Simulation summary

compound  space group  case  experiment  theory  remark  result
rhombohedral RbScSe$_2$  R$\bar{3}$m, #166  -  -  r2SCAN meta-GGA  -  calculated band gap E$_g$ 1.77 eV
triclinic SnO$_2$  P1, #1  -  SnO2 (rutile, P42/mnm): highest zone-centre phonon = 782 cm⁻¹ (single crystal, B2g, Raman active)  DFT (PBEsol)  without LO-TO splitting  highest Γ-point phonon frequency 835 cm⁻¹
Ba3HfZrTiO9  P3m1  +2% biaxial strain in the (0001) plane, other dimensions held  -  r2SCAN meta-GGA  without LO-TO splitting  highest Γ-point phonon frequency 743 cm⁻¹
tetragonal Al$_2$SnTe  I$\bar{4}$2d, #122  -  -  PET-OMat-S (machine-learned potential)  -  bulk modulus 39 GPa
trigonal GeSb$_4$Te$_7$  -  -  -  rVV10  without LO-TO splitting  highest Γ-point phonon frequency 159 cm⁻¹
monoclinic YNbO$_4$  P2/c, #13  uniaxial [100] strain of +1.2%  -  HSE06 hybrid DFT  -  longest O–X distance (X = first-shell neighbor) 1.967 angstrom; mean transverse normal strain -0.358 %
monoclinic Co$_2$SbAsS$_2$  P2$_1$, #4  +3% [001] uniaxial strain, lateral dimensions fixed  -  DFT (PBEsol)  -  E(ε) − E(0) 12.60 meV/atom; uniaxial tensile stress (negative in compression) 8.661 GPa
tetragonal CaIrRuSi$_2$  I$\bar{4}$m2, #119  -  -  HSE06 hybrid DFT  without LO-TO splitting  highest Γ-point phonon frequency 406 cm⁻¹
rhombohedral Pd$_3$Te$_2$  R32, #155  -  -  MS-B86bl  -  atomic volume 21.1 Å³ per atom
hexagonal SrHOI  P6$_3$mc, #186  -  -  HLE17  -  calculated band gap E$_g$ 4.94 eV
rhombohedral Na$_2$LaTlI$_6$  R3, #146  at 2 GPa  -  vdW-DF  -  calculated smallest valence-to-conduction band gap at the same k-point 2.507 eV
tetragonal ZrIr$_2$Zn  P4/mmm, #123  -  -  r2SCAN+SOC  -  formation energy from the elements -0.71 eV/atom
orthorhombic Sr$_3$Sn$_2$O$_7$  Cmmm, #65  -  -  AM05  -  calculated band gap E$_g$ 2.09 eV
InAl2AsP2  P3m1  -  -  MS1  -  CBM effective mass 0.35 m_0
rhombohedral Pb$_2$CGe  R3m, #160  -  -  DFT (PBEsol)  -  lowest ω$_{opt}$(Γ) (< 0 if imaginary) 23.32 cm⁻¹
Zn2STe  R3m  -  -  HSE06 hybrid DFT  -  calculated smallest valence-to-conduction band gap at the same k-point 1.214 eV
trigonal NaInSe$_2$  P$\bar{3}$m1, #164  biaxially strained by -3% in the (0001) plane, cell otherwise fixed  -  DFT-LDA  -  calculated band gap E$_g$ 1.11 eV
cubic VRhGe  F$\bar{4}$3m, #216  constrained to the VCoGe lattice  -  rSCAN  -  calculated smallest valence-to-conduction band gap at the same k-point 1.124 eV
monoclinic PbSnSeTe  P2/m, #10  -  -  SCAN  -  formation energy from the elements -0.39 eV/atom
orthorhombic Y$_4$SeS$_3$Cl$_4$  Fmm2, #42  -  -  r2SCAN meta-GGA  doubtful  CBM effective mass 0.75 m_0
monoclinic Sc$_2$S$_3$  C2/m, #12  -  Sc2S3 (Fddd): band gap = 2.8 eV  r2SCAN+D3(BJ)  -  calculated smallest valence-to-conduction band gap at the same k-point 1.618 eV
trigonal ordered Ge$_{0.75}$Si$_{0.25}$  P3m1, #156  biaxially strained by -1% in the (0001) plane  -  AM05  doubtful: the gap is so narrow that the bands may be crossed or inverted  calculated smallest valence-to-conduction band gap at the same k-point 0.107 eV
orthorhombic In$_2$Al$_2$NSb$_3$  Pmm2, #25  -  -  r2SCAN+SOC  -  density of states within about 0.2 eV of the Fermi energy 0.126 states/eV per atom
orthorhombic Y$_2$Sc$_2$InN$_5$  Immm, #71  -  -  r2SCAN meta-GGA  -  atomic volume 13.0 Å³ per atom